Calculated properties

At the PBEsol ΔSCF on r2SCAN+rVV10 geometries level, an O atom (in C9H17N2O3Zr; bonded to H and O; accepting an H bond from O, donating an H bond to O) of the adsorbed product of the step O-Zr(C5H5)(NMe2)2* + O3 → O-Zr(C5H5)(NMe2)(NMeCH2-OOOH)* (earlier: ZrCp(NMe2)3 binds at O-H and loses NMe2 as HNMe2) on hydroxylated monoclinic ZrO2 (-111) facet with 4.5 μ-OH groups per nm² (coverage 0.75 per nm²) (remark: its lab check passed, but had no case like this; the product may have lower forms; less sure, as electrons probably drifted into a level that the hole pulls down) shows a binding energy Eb of the oxygen 1s level with respect to the vacuum level of the surface without adsorbates (calibrated to one measured line) of 538.36 eV and a ΔEB(O 1s) relative to the substrate line of 3.53 eV. At the DD-r2SCAN level, interstitial hydrogen in cubic GaP (net spin 0 μB at charge +1 and 1 μB at charge 0, in a metastable form at charge 0) (remark: one charge is never the lowest (negative U)) shows an ε(+/0) − Ev of 1.72 eV and an Ec − ε(+/0) of 0.64 eV. At the r2SCAN ΔSCF on r2SCAN+rVV10 geometries level, an F atom (in C4HF6; bonded to C; F-C 1.36 Å; one of 3 alike) of reacted hexafluorobutadiene (turned into C4HF6 (with H from the slab, on Hf and O)) on hydroxylated monoclinic HfO2 (001) facet with 7.6 μ-OH groups per nm² (coverage 0.95 per nm²) (remark: its lab check passed, but had no case like this; other products may be lower) shows a binding energy Eb of the fluorine 1s level with respect to the vacuum level of the surface without adsorbates (calibrated to one measured line) of 692.72 eV. According to LAK on r2SCAN geometries, an In atom (bonded to 5 O and 1 H; to 5 O without the defect; 1.97 Å from the defect) at interstitial H (charge -1; as H on metal; nearest metals Zn at 1.8 Å, In at 2.0 Å, Zn at 2.6 Å, Ga at 2.8 Å and Ga at 2.9 Å) in non-crystalline In–Ga–Zn oxide with [In]:[Ga]:[Zn] = 1:3:2 (remark: such values missed their lab check, which had only other elements; a learned potential made the glass; usually not the lowest form at this charge) has a nuclear quadrupole interaction constant C_Q(¹¹⁵In) of 171 MHz. According to rev-vdW-DF2, the band of the symmetric Ru-O stretch of O bonded to three Ru and Ti (the lower in wavenumber of 2 such; one mode per cell) at the reacting site after the step TiCl4 → TiCl3* + Cl* on Ru(0001), with a quarter layer of O in hcp hollows (2×2) (1.0 nm² cell) (remark: the product may have lower forms) has an average bond length for the stretching mode of 2.194 Å. At the RPBE//r2SCAN+rVV10 level, Cl-covered Rh(111) at a coverage of 12.1 Cl atoms/nm², starting from the clean surface (0.75 nm² cell) (remark: a rebuilt layer, which a real surface needn't reach; r2SCAN+rVV10 missed its lab check on level shifts; r2SCAN+rVV10's magnetism here may be an artefact) shows an E_vac − EF of 6.73 eV and a work function change relative to the unmodified surface of 1.75 eV. At the r²SCAN level, an O atom (bonded to 3 In and 1 Ga; 2.84 Å from the defect) at an O vacancy holding two H (charge +2; as one H on metal and a hydroxyl; the missing O was bonded to 4 In; nearest metals In at 2.1 Å, In at 2.5 Å, In at 2.6 Å, In at 3.1 Å and In at 3.7 Å) in non-crystalline In–Ga–Zn oxide with [In]:[Ga]:[Zn] = 3:1:1 (remark: not checked against measurements; a learned potential made the glass; without the cell's charged background, about 0.2 eV higher per unit of positive charge; with the core hole its sign may differ) shows an initial-state contribution to the O 1s binding energy shift from the average over O atoms in the defect-free film of 0.53 eV and a change in the atom's initial-state O 1s binding energy on introducing the defect of 0.08 eV. According to r2SCAN+rVV10 on r2SCAN geometries, decohesion between adjacent (100) planes in Ir3 Ta1 (Pm-3m) (L12 structure, cut between atomic planes 1.95 Å apart, with Ir and Ta outermost on one side and Ir on the other) (remark: not checked against measurements) has a relaxed cleavage energy (sum over both faces, 1×1 cell) of 7.95 J/m2, an unrelaxed cleavage energy (total for both faces) of 8.27 J/m2 and an ideal cleavage strength (rigid separation, estimated at the opening where the r2SCAN stress peaks) of 52.8 GPa.